Calculated properties

According to GGA-PBEsol, Sr-doped polar orthorhombic HfO2 (Pca2₁) with Sr on 3.12% of cation sites and charge-compensating vacancies on 1.56% of O sites (film orientation (111), biaxial strain -1%, one Hf31SrO63 SQS, switching path: uniform, via Pbcm, oxygen through the cation planes) (remark: the same calculation in r2SCAN+rVV10 missed its lab check; real films switch at far lower fields) has a homogeneous-switching coercive field from the path's steepest slope, forward of 19.4 MV/cm and an intrinsic coercive field from the maximum slope of the switching path, backward of 20.4 MV/cm.